Formula; Case; Functional; Remark; Result
bare Al(111); "reaction WCl4* → WCl3* + Cl* (further dissociation; following WCl5 → WCl4* + Cl*; the grafted W is bonded to four Al of the surface), 1.10 nm² cell"; rev-vdW-DF2//r²SCAN+rVV10; "not checked against measurements; a lower path may exist; the saddle may be that of another motion"; "Ea 0.55 eV; reverse barrier height Eb,rev 0.01 eV"
bare InN(101̄0); "reaction GeH4(g) → GeH3* + H* (dissociative adsorption; GeH3 goes to the In atom and H to the N atom) at two bonded surface atoms (bare In and bare N), 1.61 nm² surface cell"; r²SCAN+rVV10; "this method missed its lab check on barriers; the saddle may be that of another motion"; "activation barrier relative to an intermediate 1.36 eV; apparent activation energy (TS relative to the separated reactants) -0.29 eV; reverse barrier height Eb,rev 2.29 eV"
hydroxylated monoclinic HfO2(001), with 7.6 bridging OH per nm²; "reaction O-H* + (O)2GaMe* → (O)3Ga* + CH4 (later ligand exchange; following O-H* + GaMe3 → O-GaMe2* + CH4 and then O-H* + O-GaMe2* → (O)2GaMe* + CH4; the grafted Ga is bonded to three O of the surface), 1.06 nm² cell"; rev-vdW-DF2//r²SCAN+rVV10; "r2SCAN+rVV10 missed its lab check on barriers; a higher saddle may lie on the way; may be largely strain"; "Ea 2.29 eV; reverse activation energy relative to the adsorbed products 0.88 eV"
otherwise uncovered (101̄0) surface of AlN; "reaction GeH4(g) + NH2* → NH(GeH3)* + H2(g) (exchange with a surface group; the molecule's Ge atom gives one of its own H atoms to the leaving group, and takes the surface's) at a surface Al atom, N-H at a neighbouring site, 1.23 nm² periodic surface cell"; r²SCAN+rVV10; "not checked against measurements; a lower path may exist; the reference surface relaxed to a lower form; the surface rearranged as it relaxed"; "activation barrier relative to an intermediate 3.38 eV; apparent activation energy (TS relative to the separated reactants) 2.28 eV; reverse activation energy from the adsorbed products 2.31 eV"